Simulation summary

At the DFT-PBE level, rutile HfO₂ shows a length of lattice vector a of 4.868 angstrom, a unit-cell edge length c of 3.231 angstrom, a D_calc of 9.130 g cm⁻³ and a mean nearest-neighbor separation of 2.099 angstrom. In experiments on HfO2 (phase not stated), the density is 10.2 g/cm³.
According to DFT-PBE, rhombohedral In₄Ga₃P₂As₅ (R3m) ((0001) biaxial strain, ε = +1.2%) has a length of lattice vector a of 4.245 angstrom, a unit-cell edge length c of 71.86 angstrom, a D_calc of 4.908 g cm⁻³, a mean nearest-neighbor separation of 2.546 angstrom, a d_min(Ga–first shell) of 2.483 angstrom and a longest Ga–neighbour distance in the first coordination sphere of 2.568 angstrom.
According to DFT-PBEsol, tetragonal AgAu₂N (P4/mmm) (remark: doubtful) has a length of lattice vector a of 4.186 angstrom and a d_min(N–first shell) of 2.093 angstrom.
According to DFT-PBEsol, trigonal Al₂GaN₃ (P3m1) has a length of lattice vector a of 3.136 angstrom, a unit-cell edge length c of 15.18 angstrom, a D_calc of 4.258 g cm⁻³ and a mean nearest-neighbor separation of 1.904 angstrom.
According to DFT-PBEsol, monoclinic HfW₂TiSi₄ (Pm) has a length of lattice vector a of 4.869 angstrom, a cell parameter along the b axis of 4.014 angstrom, a unit-cell edge length c of 6.087 angstrom, a D_calc of 9.863 g cm⁻³, a mean nearest-neighbor separation of 2.535 angstrom and a lattice parameter β (conventional cell) of 90.84 degrees.
At the DFT-PBE level, orthorhombic BaSrTi₂O₆ (Pmm2) shows a length of lattice vector a of 3.959 angstrom, a cell parameter along the b axis of 7.917 angstrom, a unit-cell edge length c of 4.103 angstrom, a D_calc of 5.380 g cm⁻³ and a mean nearest-neighbor separation of 2.074 angstrom.
At the DFT-PBE level, a two-dimensional (2D) nanosheet of BiSbSeTe₂ shows a length of lattice vector a of 4.284 angstrom, a mean nearest-neighbor separation of 3.037 angstrom, a geometric thickness (center to center of the outermost atoms) of 7.194 angstrom, a d_min(Bi–first shell) of 3.057 angstrom and a longest Bi–neighbour distance in the first coordination sphere of 3.116 angstrom.
According to DFT-PBEsol, cubic ZnS (+1.5% strain applied along the [111] axis) has a length of lattice vector a of 5.373 angstrom, a D_calc of 4.173 g cm⁻³, a mean nearest-neighbor separation of 2.324 angstrom, a d_min(Zn–first shell) of 2.324 angstrom, a longest Zn–neighbour distance in the first coordination sphere of 2.335 angstrom and a mean transverse strain ε_trans of -0.356 %. In the lab, unstrained ZnS (cubic, F-43m) shows a = 5.41 Å (300 K). In the lab, unstrained ZnS (sphalerite, F-43m) shows a density of 4.09 g/cm³.
At the DFT-PBEsol level, Pt2GeSi (Pmc21) (-2% biaxial strain in the (001) plane) shows a length of lattice vector a of 3.580 angstrom, a cell parameter along the b axis of 5.902 angstrom, a unit-cell edge length c of 5.797 angstrom, a D_calc of 13.31 g cm⁻³, a mean nearest-neighbor separation of 2.440 angstrom and a d_min(Ge–first shell) of 2.481 angstrom.
At the DFT-PBEsol level, trigonal ZrMoN₂ (P3̄m1) ((0001) biaxial strain, ε = +0.5%) shows a length of lattice vector a of 2.948 angstrom, a unit-cell edge length c of 5.781 angstrom, a D_calc of 8.213 g cm⁻³, a mean nearest-neighbor separation of 2.209 angstrom, a d_min(N–first shell) of 2.184 angstrom and a longest N–neighbour distance in the first coordination sphere of 2.283 angstrom.
At the DFT (LDA) level, orthorhombic WGe₂SiO₈ (Imm2) (at 4 GPa) shows a length of lattice vector a of 6.099 angstrom, a cell parameter along the b axis of 6.199 angstrom, a unit-cell edge length c of 5.906 angstrom, a D_calc of 7.216 g cm⁻³ and a mean nearest-neighbor separation of 1.826 angstrom.
According to DFT-PBE, cubic FeNi (Pm3̄m) has a length of lattice vector a of 2.858 angstrom, a D_calc of 8.149 g cm⁻³, a mean nearest-neighbor separation of 2.475 angstrom and a shortest Ni nearest-neighbor distance of 2.475 angstrom. When FeNi (tetrataenite, P4/mmm) is measured, the density is 8.28 g/cm³.